First-principles data

ScLaB2O6 (space group R-3) / MACE-MPA-0 (machine-learned potential) / formation enthalpy -3.23 eV/atom